lithium gold hydride LiAuH2 (No. 166), -2% uniaxial strain along [11-20] by vdW-DF2 -> min. optical phonon freq. at Γ (imag. as negative) 142.9 cm-1
RuAsSe (No. 14), on the lattice of FeAsSe by PET-MAD-S 1.6 (machine-learned potential) -> min. optical phonon freq. at Γ (imag. as negative) 121.1 cm-1
CaIrRuSn2 (I-4m2) by PBEsol -> min. optical phonon freq. at Γ (imag. as negative) 65.93 cm-1
ordered Mg0.25Cd0.75S (No. 160), -3% biaxial strain in the (10-10) plane by PET-OMAD-S (machine-learned potential) -> min. optical phonon freq. at Γ (imag. as negative) 30.13 cm-1